First-principles data

r²SCAN predicts that an O atom (bonded to 1 Ga and 3 Zn; 2.66 Å from the defect) at an O vacancy (charge +2; the missing O was bonded to 2 Ga and 3 Zn; nearest metals Zn at 2.1 Å, Ga at 2.2 Å, Zn at 2.4 Å, Zn at 2.4 Å and Ga at 2.8 Å) in low-density a-InGaZnO4 (ρ = 5.53 g/cm³) (remark: not checked against measurements; a learned potential made the glass; includes a lasting rearrangement of the glass; without the cell's charged background, about 0.2 eV higher per unit of positive charge; with the core hole its sign may differ) has an O 1s binding energy shift in the initial-state approximation, relative to the O mean in the pristine film of 0.67 eV and an O 1s BE shift (initial state only, same atom, defective minus pristine) of -0.13 eV.